When the gas-phase reaction CrO2Cl2 → CrO2Cl + Cl is calculated with r²SCAN-D4//PBE0-D3(BJ), the reaction enthalpy for bond cleavage at 298 K is 332.7 kJ/mol.